amorphous Al2O3 with 7.2 OH per nm², carrying the product of O-H* + Ru(EtCp)2 → O-Ru(EtCp)* + EtCpH, H2 adsorbed, 1.11 nm² cell; HSE06-D3(BJ)//r2SCAN+rVV10 (remark: not checked against measurements; one patch of a glass that a learned potential made; the adsorbed molecule has a nearly broken bond; the slab has a lower form); molecular adsorption energy (negative if bound) -0.19 eV
amorphous SiO2 with 4.1 OH/nm², tricarbonyl(trimethylenemethane)ruthenium adsorbed on a full inhibitor layer of (dimethylamino)trimethylsilane (bound by SiMe3(NMe2) + H* → SiC3H9* + C2H7N; 2.8 per nm²), 1.45 nm² supercell; rev-vdW-DF2//r2SCAN+rVV10 (remark: not checked against measurements; one patch of a glass that a learned potential made; the slab has a lower form); molecular adsorption energy (negative if bound) -0.45 eV
bare W(110) slab, MoOCl4 adsorbed on a full inhibitor layer of aniline (bound by aniline → C6H6N* + ½ H2; 2.0 per nm²), less one molecule per cell,, 1.48 nm² supercell; rev-vdW-DF2//r2SCAN+rVV10 (remark: not checked against measurements); molecular adsorption energy (negative if bound) -6.18 eV
TiN(111) + 1 ML O (next-layer N sites) + 1/3 ML H (on O), tetrakis(dimethylamido)hafnium adsorbed, 0.93 nm² supercell; r2SCAN+rVV10 (remark: not checked against measurements; a lower, reacted state exists); molecular adsorption energy (negative if bound) -0.66 eV
bare Mo(110) slab, MoO2Cl2 adsorbed on a full inhibitor layer of 2,2,6,6-tetramethyl-3,5-heptanedione (enol) (bound by Hthd → C11H19O2* + ½ H2; 1.3 per nm²), less one molecule per cell,, 1.54 nm² supercell; optB88-vdW//r2SCAN+rVV10 (remark: not checked against measurements); molecular adsorption energy (negative if bound) -4.45 eV
(2×2)-O/Ru(0001) with 1/4 ML of O at hcp sites, aniline adsorbed, 1.01 nm² supercell; r2SCAN+rVV10 (remark: not checked against measurements); molecular adsorption energy (negative if bound) -1.77 eV
hydroxylated m-ZrO2(-111), bridging OH coverage 4.5 nm⁻², H2O adsorbed on a full inhibitor layer of butanethiol (bound by BuSH + OH* → C4H9S* + H2O; 3.0 per nm²), 1.33 nm² supercell; HSE06-D3(BJ)//r2SCAN+rVV10 (remark: r2SCAN+rVV10 missed its lab check on layers' densities and losses); molecular adsorption energy (negative if bound) -0.87 eV
β-Si3N4(0001) with 6.0 OH and 6.0 NH per nm², tricarbonyl(2,3-dimethylbutadiene)ruthenium adsorbed, 1.50 nm² cell; HSE06-D3(BJ)//r2SCAN+rVV10 (remark: not checked against measurements; the slab has a lower form); molecular adsorption energy (negative if bound) -0.68 eV
amorphous HfO2 with 6.7 OH/nm², CF3COOH adsorbed, 1.19 nm² supercell; r2SCAN+rVV10 (remark: not checked against measurements; one patch of a glass that a learned potential made); molecular adsorption energy (negative if bound) -1.22 eV
bare Cu(111) slab, Hf(NO3)4 adsorbed on a full inhibitor layer of aniline (bound by aniline → C6H6N* + ½ H2; 5.4 per nm²), 1.48 nm² supercell; optB88-vdW//r2SCAN+rVV10 (remark: not checked against measurements); molecular adsorption energy (negative if bound) -0.67 eV
bare Ir(111), MoCl5 adsorbed, 1.02 nm² cell; optB88-vdW//r2SCAN+rVV10 (remark: not checked against measurements); molecular adsorption energy (negative if bound) -3.37 eV